DFT results

We ran DD-r2SCANH with spin-orbit coupling on BaH(OH) (P4/nmm) and found that its calculated band-gap energy is 5.08 eV.
When CuGaSnSe4 (I-4) is calculated with an optimally tuned hybrid with spin-orbit coupling, the calculated band-gap energy is 1.72 eV. In the lab, CuGaSnSe4 (tetragonal) shows a band gap of 1.42 eV.
When tetragonal GeNb2 (I4/mcm, tetragonal) is calculated with r²SCAN, the calculated band-gap energy is 0.00 eV. When GeNb2 (phase not stated) is measured, the band gap is 0 eV (a metal, no gap).
When rhombohedral La6O12W (R-3, rhombohedral) is calculated with HSE, the calculated band-gap energy is 4.72 eV.
When rhombohedral B2BaHfO6 (R-3c, rhombohedral) is calculated with DD-r2SCANH with spin-orbit coupling, the calculated band-gap energy is 8.38 eV.
When CsHg2Br4 (P1) is calculated with HSE, the calculated band-gap energy is 2.93 eV.
We ran r²SCAN on Sc3TaN4 (P63/mmc) and found that its calculated band-gap energy is 0.00 eV.
We ran HSE on rhombohedral BiLuO3 (R3c, rhombohedral) and found that its calculated band-gap energy is 4.20 eV.
We ran G0W0 with spin-orbit coupling on MgZnS2 (Pna21) and found that its calculated band-gap energy is 4.67 eV.
When rhombohedral ordered SrSe0.5S0.5 (R-3m, rhombohedral) is calculated with HSE, the calculated band-gap energy is 3.19 eV.
We ran HSE on rhombohedral ordered Hg0.2Cd0.8Se (R3m, rhombohedral) and found that its calculated band-gap energy is 0.98 eV.
We ran DD-RSH-CAM with spin-orbit coupling on Zn5Te4S (P3m1) and found that its calculated band-gap energy is 1.39 eV.